With r2SCAN+rVV10, we obtain for Pd substitutional at the Te site of freestanding single-layer 2H-MoTe$_2$ (remark: a lower bound, as the guest's own compounds aren't counted; not checked against measurements) a ΔE$_f$, neutral charge state, Mo-rich, Pd supplied by fcc Pd of 1.93 eV and a ΔE$_f$, neutral charge state, Te-rich, Pd supplied by fcc Pd of 2.26 eV.
With rev-vdW-DF2, we obtain for Mg on Si's site in free-standing monolayer MoSi2N4 (remark: depends on the cell's size; not checked against measurements) a formation energy when neutral (from hcp Mg and diamond-structure Si) of 2.39 eV.
Calculations on Mg on Ga's site in free-standing monolayer GaSe with rev-vdW-DF2 (remark: not checked against measurements) yield a formation energy when neutral (from hcp Mg and solid Ga) of 0.14 eV.
Calculations on Al adatom on free-standing monolayer 2H-MoSe$_2$ with r2SCAN+rVV10 (remark: depends on the cell's size; not checked against measurements) yield a formation energy of the neutral defect relative to bulk fcc Al of 2.30 eV.